Computed values

r2SCAN+D4 run on P4S12 (space group P1, #1) finished: mass per unit volume = 1.76 g/cm³, energy above the lowest-energy combination of other phases = 118 meV atom⁻¹
DFT (r2SCAN) run on Cs2F14Pb3 (space group C2/m, #12) finished: mass per unit volume = 5.07 g/cm³, E_coh = 3.50 eV atom⁻¹
r2SCAN+U run on PdVAsO6 (space group P312) finished: mass per unit volume = 5.74 g/cm³, energy above the lowest-energy combination of other phases = 90 meV atom⁻¹
r2SCAN+D4 run on YNbN2I2 (space group P21/m) finished: mass per unit volume = 5.09 g/cm³